Calculated properties

monoclinic AlGa3N3P (space group Pm)
functional: r²SCAN
mixing enthalpy with respect to Pm Al4N3P and Pm Ga4N3P: 27.21 meV/atom